optB88-vdW gives AlPt₃ in Pm3̄m (same cell size and shape as FePt₃) a lowest zone-center optical phonon frequency (negative if imaginary) of 96.14 cm^-1.